DFT results

Crystal, Symmetry, Case, Functional, Remark, Result
monoclinic InGaZnO₄, P2/m, "nitrogen–nitrogen defect pair (NO–NO), Ga and Zn ordered in rows, charge +3, spin 1/2, on the O site with 2 Ga and 2 Zn at a mean 1.99 Å and the O site with 1 Ga and 3 In at a mean 2.15 Å, about Cs symmetry, nucleus: In with 6 O at 2.10 to 2.40 Å and 1 N at 2.35 Å, 2.35 Å from the atom with the most spin", PBEsol on HSE06 geometries, -, NQCC of ¹¹⁵In 146 MHz; spin density integrated over the atom's Voronoi cell 0.026 electrons
bixbyite In2O3, Ia-3, "Cu on In's site, charge 0, spin 1, on the In site with 6 O at a mean 2.18 Å, about S6 symmetry, nucleus: In with 6 O at 2.13 to 2.24 Å, 3.81 Å from the atom with the most spin, mean of 6 alike", r²SCAN on HSE06 geometries, "the sign means little, as η is near 1", NQCC of ¹¹⁵In 110 MHz